DFT results

Within LDA, AlGa6Mg in #123 (at 10 GPa) is found to have a volume of 15.2 Å³ per atom.

Within MACE-MPA-0 (machine-learned potential), Cr7Ge in #200 is found to have a formation energy of -0.01 eV per atom.

Within SevenNet-0+D3(BJ) (machine-learned potential), ordered Sr0.5Ca0.5AgO2 in #12 is found to have a volume of 14.4 Å³ per atom.

Within HSE06, Al2Ag3Sr in #191 is found to have a formation energy of -0.23 eV per atom.

Sn2IrMg in #63 was studied in r2SCAN, where its density of states within about 0.2 eV of the Fermi level equals 0.261 states/eV per atom.

Within TPSS, SnSeTe in I212121 (remark: doubtful: it includes the strain energy of another functional's geometry) is found to have a formation energy of -0.21 eV per atom.

Sn8AuAg in #21 was studied in r2SCAN, where its volume equals 25.6 Å³ per atom.

Mo2MgCaN6 in #1 (biaxially strained by -2% in the (010) plane) was studied in PET-OMAD-S (machine-learned potential), where its energy relative to the unstrained cell equals 4.480 meV/atom and its mean in-plane stress, positive in tension equals -2.648 GPa.

Zn2NiO4 in #74 (biaxially strained by -1.5% in the (010) plane) was studied in HSE06 (remark: doubtful), where its calculated smallest direct gap equals 0.950 eV.

Pb2FeH6 in Fm-3m was studied in PBEsol, where its volume equals 10.7 Å³ per atom.

In2Si2O7 in Fd-3m (-1% biaxial strain in the (001) plane) was studied in GAM (remark: doubtful), where its hole mass (harmonic mean over directions) equals 1.745 m_e.

Ca2CrI6 in P-31m (at 1 GPa) was studied in r²SCAN+rVV10, where its lattice constant a equals 7.431 Å, its lattice constant c equals 6.743 Å, its density equals 4.602 g/cm³, its mean distance to the nearest neighbour equals 2.941 Å and its mean distance from the Cr site to its 6 nearest neighbours equals 2.900 Å.

Within HSE06, Cd5OTe4 in #119 (at 0.5 GPa) is found to have a calculated band gap of 1.23 eV.

Within r2SCAN, Li4RhO4 in I4/m is found to have a formation energy of -1.64 eV per atom.

Co3PtSe4S4 in C2/m was studied in HSE06 (remark: doubtful: it includes the strain energy of another functional's geometry), where its formation energy equals -0.31 eV per atom.

Within WC, Al4Ir3Pt in #229 is found to have a calculated band gap of 0.00 eV.